Simulation summary

| Crystal | Space group | System | Theory | Remark | Result |
|---|---|---|---|---|---|
| Al2ZnMo | No. 139 | - | SevenNet-l3i5 (machine-learned potential) | - | frequency of the lowest Γ-point optical mode (negative values denote imaginary frequencies) 140.5 cm^-1 |
| GeSi3 | No. 156 | under 4 GPa pressure | B1WC | - | theoretical Eg 1.00 eV |
| ZnHgMgSe3 | No. 156 | biaxial ε∥ = -1%, (11-20) plane | r²SCAN+D4 | - | V/N 25.6 Å3/atom |
| Sc3WO | Pm-3m | - | SCAN+rVV10 | - | heat of formation -1.16 eV per atom |
| wolframite-type NiMoO4 | P2/c | -2% biaxial strain in the (010) plane | r2SCAN | not the ground state | frequency of the lowest Γ-point optical mode (negative values denote imaginary frequencies) 114.0 cm^-1 |
| CuIrBa2 | No. 160 | under 2 GPa pressure | optB88-vdW | - | electronic density of states near the Fermi level (within about 0.2 eV) 0.397 states/eV per atom |
| AlIn5As6 | No. 156 | under uniaxial strain of -2.25% in the [1-100] direction | r2SCAN | - | frequency of the lowest Γ-point optical mode (negative values denote imaginary frequencies) 28.86 cm^-1 |
| YPt2Zn3 | Imm2 | - | MACE-MPA-0 (machine-learned potential) | - | Voigt–Reuss–Hill shear modulus 39.19 GPa; isotropic Young's modulus in the Voigt–Reuss–Hill (VRH) scheme 105.9 GPa; polycrystalline Poisson's ratio ν (Hill average) 0.351; longitudinal wave velocity of the polycrystalline aggregate 3.969 km s⁻¹; isotropic aggregate VS 1.899 km s⁻¹; elastic-constant Debye temperature TD 246.3 K |
| Mg2GeO4 (magnesium orthogermanate) | No. 74 | under uniaxial strain of +2% in the [001] direction | GAM | - | elastic strain energy 1.803 meV per atom; stress along the uniaxial loading direction (positive for tension) 3.011 GPa |
| InTi2N | No. 166 | - | PBEsol+DMFT | - | largest persistent d-electron local moment in the paramagnet 0.136 μB; maximum short-time (τ = 0) d-shell moment 1.562 μB; quasiparticle mass enhancement 1/Z 1.235 |
| rock-salt YN | Fm-3m | +1.2% shear strain between [001] and [110] | PBEsol | - | frequency of the lowest Γ-point optical mode (negative values denote imaginary frequencies) 187.7 cm^-1 |
| Cs2SiH6 | No. 225 | - | PET-OMAD-S (machine-learned potential) | - | frequency of the lowest Γ-point optical mode (negative values denote imaginary frequencies) 67.00 cm^-1 |